Calculated properties

| crystal | space group | system | method | theoretical band gap [eV] |
|---|---|---|---|---|
| RbNa$_5$As$_2$ | #71 | -0.5% biaxial strain in the (010) plane | HSE06 | 0.35 |
| Mo$_3$CrAl$_2$C$_2$ | #156 | +2.25% shear strain between [1-100] and [11-20] | WC | 0.00 |
| BaAl2ZrO6 | R32 | at 3 GPa | HSE06@PBE | 5.00 |
| HfTi$_2$Si$_3$ | #5 | - | HSE12s+SOC | 0.00 |
| AgZnGaS3 | Cm | - | r2SCANh | 1.86 |
| AuRhGeS$_4$ | #74 | -0.75% biaxial strain in the (100) plane | HSE06 | 1.41 |
| Ag$_5$Pt$_2$ | #139 | - | r2SCAN+SOC | 0.00 |
| Mg$_2$Ni$_{10}$As$_3$P | #5 | -1.5% biaxial strain in the (010) plane | HSEsol | 0.00 |
| Sr$_2$MgPd$_4$Sb$_3$ | #115 | - | AM05 | 0.00 |
| RbLi2AsCl6 | R-3 | - | WC | 3.55 |
| KTlC2O6 | R-3 | - | mBJ | 3.44 |
| CaMg$_5$As$_4$ | #164 | - | HSEsol | 1.61 |
| SrAu$_2$SnSe$_4$ | #23 | - | HLE17 | 1.23 |
| Cd$_8$SeS$_3$Te$_4$ | #5 | - | r2SCAN-L | 0.99 |
| PbSi5 | Fmm2 | -3% uniaxial strain along [100] | HSE06 | 0.00 |
| HgWO4 | I41/a | - | HSE06 | 3.45 |